Computed values

With RPBE, we obtain for the Σ29(423)[11-2] symmetric tilt GB in fcc Al (remark: not checked against measurements) a separation work of 1.23 J m-2.